DFT results

interstitial H near the interface of amorphous La2O3 on amorphous SiO2, 5.3 Å into the amorphous La2O3 from interface 2, bonded to 1 O at charge +1, bonded to 3 La at charge -1, Fermi level at the VBM of amorphous La2O3, against H2 molecules; HISS (remark: one site in one model; not converged with the cell's size; not checked against measurements); formation energy (charge -1) 3.67 eV
HCOO adsorbed on Mo(321) precovered with 2.4 (Cp) per nm², 1.67 nm² cell; r²SCAN+rVV10//rev-vdW-DF2 (remark: the same calculation in rev-vdW-DF2 missed its lab check on clean surfaces; the layer has a lower arrangement that the search missed); formation energy (against H2O(g), CH4(g) and H2(g)) -0.32 eV
atomic H adsorbed on Co/Si-terminated CoSi(100) precovered with 15.4 H per nm², 1.56 nm² cell; RPBE//rev-vdW-DF2 (remark: the same calculation in rev-vdW-DF2 missed its lab check on clean surfaces); formation energy (against H2(g)) 0.14 eV
near-interface Si vacancy, HfO2/SiO2 on (001) Si, 4.4 Å into the Si from interface 1, the upper (001) face of Si against SiO2, at a site bonded to 4 Si, Fermi level at the VBM of Si, against Si; DFT (r2SCAN) (remark: one site in one model; a nearby site is lower; a lower state of another sort isn't counted; a broken-symmetry spin state; not checked against measurements); formation energy (charge 0) 4.06 eV
C2H5* on Rh(111) at an acac precoverage of 1.9 nm⁻², 1.57 nm² cell, acac: acetylacetonate; RPBE//rev-vdW-DF2 (remark: the same calculation in rev-vdW-DF2 missed its lab check on clean surfaces); formation energy (against CH4(g) and H2(g)) 1.95 eV
one F atom replacing one O atom in amorphous Ga-Zn oxide (Ga:Zn atomic ratio 5:1), at an O site originally bonded to Ga at 1.84 Å, Ga at 1.86 Å, Zn at 2.03 Å, Fermi level at the conduction band minimum, against ½F2 and ½O2; HISS (remark: a learned potential made the glass; not checked against measurements; one site in one model; the ion has left its site, so it's more like an interstitial near a neutral vacancy); formation energy (charge -1) -0.33 eV
adsorbed cyclo-C(CH2CH3)(O)CHCHCHCH on the (100) surface of iridium; r²SCAN+rVV10//rev-vdW-DF2 (remark: the same calculation in rev-vdW-DF2 missed its lab check); formation energy (against CH4(g), H2O(g) and H2(g)) 5.39 eV
adsorbed SiHI2 on Si-terminated CoSi2(111) carrying 9.0 pre-adsorbed Cl per nm², 1.12 nm² cell; rev-vdW-DF2 (remark: this method missed its lab check on clean surfaces; may include a further rebuilding of the surface); formation energy (against HI(g), SiH4(g) and H2(g)) -0.40 eV
SiH2I on tetragonal WSi2(112), Si-terminated, precovered with CH3 (4.8 nm⁻²), 1.24 nm² cell; RPBE//rev-vdW-DF2 (remark: the same calculation in rev-vdW-DF2 missed its lab check on clean surfaces; the surface itself rearranges); formation energy (against SiH4(g), HI(g) and H2(g)) 0.12 eV
HCO* on Si/Ti-terminated Ti5Si3(0001); rev-vdW-DF2 (remark: this method missed its lab check; the program warned about an electronic state); formation energy (against CH4(g), H2O(g) and H2(g)) -0.67 eV
interstitial O in amorphous In-Ga-Zn oxide (In:Ga:Zn = 3:1:2), at a site where it rests at charge 0 as a peroxide ion, with O bonded to Zn at 1.93 Å, In at 2.44 Å, and O bonded to In at 2.27 Å, In at 2.31 Å, In at 2.32 Å, Fermi level at the conduction band minimum, against ½O2; hybrid DFT (HSE06) (remark: a learned potential made the glass; not checked against measurements, and a related check on crystals missed; a single hole may be bound too weakly; one site in one model; includes a lasting rearrangement of the glass; a lower form of another sort isn't counted); formation energy (charge -1) 0.56 eV
interstitial H near the interface of Al2O3 on Ge(001), 0.5 Å into the amorphous Al2O3 from interface 2, the lower (001) face of Ge against Al2O3, bonded to 1 O at charge +1, bonded to 1 O at charge -1, Fermi level at the VBM of Ge, against H2 molecules; hybrid DFT (HSE06) (remark: one site in one model; not checked against measurements); formation energy (charge +1) -0.84 eV; formation energy (charge 0) 1.02 eV
a Si vacancy near the interface of Al2O3 on 4H-SiC(0001), 1.4 Å into the 4H-SiC from interface 2, the C face, (000-1), of 4H-SiC against Al2O3, at a site bonded to 4 C, Fermi level at the VBM of 4H-SiC, against Si; DFT (r2SCAN) (remark: one site in one model; the defect moves or rebonds away from this site; includes a wider rearrangement of the stack; not converged with the cell's size; not checked against measurements); formation energy (charge +2) -0.96 eV
an As vacancy near the interface of pseudomorphic Al0.25Ga0.75As on GaAs(001), 5.0 Å into the Al0.25Ga0.75As from interface 1, at a site bonded to 1 Al + 3 Ga, Fermi level at the VBM of GaAs, against grey As; hybrid DFT (HSE06) (remark: one site in one model; the defect moves or rebonds away from this site; not converged with the cell's size; not checked against measurements); formation energy (charge -3) 6.59 eV
interstitial O near the a-HfO2/a-In3GaZn2O8 interface, 5.4 Å into the amorphous In3GaZn2O8 from interface 2, bonded to 2 O at charge +2, bonded to 2 In + 1 Zn at charge -2, Fermi level at the VBM of amorphous In3GaZn2O8, against O2 molecules; HISS (remark: one site in one model; includes a wider rearrangement of the stack; the defect moves or rebonds away from this site; not converged with the cell's size; its depth differs with its charge; not checked against measurements); formation energy (charge -1) 3.25 eV; formation energy (charge -2) 4.53 eV
V_Ge near the SiO2/Si0.5Ge0.5(001) interface with Si0.5Ge0.5 coherently strained to Si, 6.4 Å into the Si0.5Ge0.5 from interface 1, at a site bonded to 2 Ge + 2 Si, Fermi level at the VBM of Si0.5Ge0.5, against Ge; DFT (r2SCAN) (remark: one site in one model; not checked against measurements); formation energy (charge -3) 4.31 eV